{"compound": "bare tetragonal SrTiO3(001), TiO2-ended", "system": "ordered monolayer of the amine C6H7N (R-NH2 → RNH2*, R = phenyl), 4.95 molecules per nm², 3 per cell", "method": "r2SCAN+rVV10 on rev-vdW-DF2 geometries", "remark": "this kind of calculation missed its lab check; such changes were mostly too negative; not every molecule is bonded to the surface", "change in work function on coating (the step in the vacuum level, with no band bending) [eV]": -1.46}
{"compound": "adsorbate-free monoclinic ZrO₂(-111) surface", "system": "ordered monolayer of the carboxylic acid C12H22O2 (R-COOH → RCOO* + H*, R = undec-10-enyl, H* on a surface anion), 4.51 × 10¹⁴ molecules/cm², 2 per cell", "method": "optB88-vdW on rev-vdW-DF2 geometries", "remark": "this kind of calculation missed its lab check; such changes were mostly too negative", "change in work function on coating (the step in the vacuum level, with no band bending) [eV]": -1.01}
{"compound": "clean RuAl(110)", "system": "ordered monolayer of the carboxylic acid C7HF5O2 (R-COOH → RCOO* + ½ H2, R = pentafluorophenyl), 3.19 × 10¹⁴ molecules/cm², 2 per cell", "method": "rev-vdW-DF2", "remark": "this kind of calculation missed its lab check; r2SCAN+rVV10's magnetism here may be an artefact; such changes were mostly too negative", "change in work function on coating [eV]": 0.24}
{"compound": "clean MgO(100)", "system": "ordered monolayer of the amine C6H7N (R-NH2 → RNH2*, R = phenyl), 4.55 × 10¹⁴ molecules/cm², 2 per cell", "method": "BEEF-vdW on rev-vdW-DF2 geometries", "remark": "this kind of calculation missed its lab check; such changes were mostly too negative; not every molecule is bonded to the surface", "change in work function on coating (the step in the vacuum level, with no band bending) [eV]": -0.44}
{"compound": "clean rutile SnO₂ (110) surface", "system": "ordered monolayer of the carboxylic acid C8H8O2 (R-COOH → RCOO* + H*, R = benzyl, H* on a surface anion), 2.33 × 10¹⁴ molecules/cm², 1 per cell", "method": "rev-vdW-DF2", "remark": "this kind of calculation missed its lab check; sensitive to the slab's thickness; such changes were mostly too negative", "change in work function on coating (the step in the vacuum level, with no band bending) [eV]": -2.20}
{"compound": "Al₂O₃(1-102) (α phase, clean surface)", "system": "ordered monolayer of the alcohol C4H10O (R-OH → RO* + H*, R = butyl, H* on a surface anion), 4.11 × 10¹⁴ molecules/cm², 1 per cell", "method": "optB88-vdW on rev-vdW-DF2 geometries", "remark": "this kind of calculation missed its lab check; such changes were mostly too negative", "change in work function on coating (the step in the vacuum level, with no band bending) [eV]": -0.46}
{"compound": "bare (111)-oriented silver surface", "system": "ordered monolayer of the thiol C12H23F3S (R-SH → RS* + ½ H2, R = 12,12,12-trifluorododecyl), 3.97 × 10¹⁴ molecules/cm², 2 per cell", "method": "optB88-vdW on rev-vdW-DF2 geometries", "remark": "this kind of calculation missed its lab check; without the metal adatoms that real thiolates bind; such changes were mostly too negative; noisy by about 0.05 eV", "change in work function on coating [eV]": 0.44}